Crystal  Case  Functional  Remark  Result
pristine W(110)  reaction C4H9S* + NH3 → BuSH + NH2* at a full inhibitor layer of butanethiol (bound by BuSH → C4H9S* + ½ H2; 6.1 per nm²), surface cell area 1.48 nm²  r²SCAN+rVV10  -  H–S separation at the saddle point for the bond that forms 1.52 Å; d$_{TS}$(N–H) of the bond cleaved in the reaction 1.42 Å; S-W interatomic distance at the TS geometry (min. of 3 bonds broken in the reaction) 2.53 Å; longest of the 3 scissile S–W bond lengths in the TS geometry 3.62 Å; lower bound on the magnitude of the imaginary vibrational frequency at the transition state 847 1/cm; zero-point energy correction to the transition-state energy relative to the separated reactants -0.05 eV
non-crystalline HfO$_2$ with 6.7 surface OH groups per square nanometer  reaction O-H* + Si3H8 → O-SiH(SiH3)2* + H2, 1.19 nm² supercell, gas pressure 10 Pa  transition-state theory on HSE06-D3(BJ)//r²SCAN+rVV10  r2SCAN+rVV10 missed its lab check on sticking probabilities; one patch of a glass that a learned potential made  log10 of the site-normalized net reaction rate in s⁻¹ at 150 °C, with competing channels neglected -2.7; log10 of the site-normalized net reaction rate in s⁻¹ at 250 °C, with competing channels neglected -2.6; log10 of the site-normalized net reaction rate in s⁻¹ at 350 °C, with competing channels neglected -2.4; log10 of the site-normalized net reaction rate in s⁻¹ at 450 °C, with competing channels neglected -2.3
bare Cu(111)  reaction [C4H7O2]* + Ru(EtCp)2 → EtCp* + [C4H7O2]Ru(EtCp)* (Ru(EtCp)2 = bis(ethylcyclopentadienyl)ruthenium) at a full inhibitor layer of butanoic acid (bound by nPrCOOH → C4H7O2* + ½ H2; 6.1 per nm²), less one molecule per cell,, 1.48 nm² cell, gas at 10 Pa  transition-state theory on optB88-vdW//r²SCAN+rVV10  not checked against measurements; a surface atom is drawn up, over an unknown barrier; from a constrained structure, not a true saddle; the final products' energy is unknown; with estimated vibrations  log10 of the site-normalized net reaction rate in s⁻¹ at 150 °C, with competing channels neglected -57.0; log10 of the site-normalized net reaction rate in s⁻¹ at 250 °C, with competing channels neglected -46.2; log10 of the site-normalized net reaction rate in s⁻¹ at 350 °C, with competing channels neglected -38.9
clean TiN(100)  reaction [C6H6N]* + InMe3 → Me* + [C6H6N]InMe2 (InMe3 = trimethylindium) at a full inhibitor layer of aniline (bound by aniline → C6H6N* + ½ H2; 4.5 per nm²), surface cell area 1.78 nm²  optB88-vdW//r²SCAN+rVV10  not checked against measurements  reaction energy from the separated reactants to the separated products 1.97 eV